Within r2SCAN, zinc(II) oxide (P63mc) (wurtzite structure, under a constant hydrostatic pressure of 8 GPa, in tension along [0001], other stresses relaxed, stress and strain counted from the hydrostatic state) is found to have a bond distance r_Zn–O (bond with the largest elongation, ε_tensile = 25%) of 2.426 angstrom.